First-principles data

α-cristobalite SiO2(101) with 4.9 single silanols per nm², reaction O-Cu(hfac)* + N2H4 → O-Cu(NHNH2)* + Hhfac (co-reactant's ligand exchange; following O-H* + Cu(hfac)2 → O-Cu(hfac)* + Hhfac; the grafted Cu is bonded to one O of the surface), 1.63 nm² cell by r2SCAN+rVV10 (remark: this method missed its lab check on barriers) => surface reaction barrier from the adsorbed reactant, E$_{act}$ 1.65 eV, ΔE‡ measured from the infinitely separated reactants 0.01 eV, barrier for the back reaction of the adsorbed products 0.08 eV, overall barrier height, largest energy difference between any state and a later, higher one, counting desorption 2.01 eV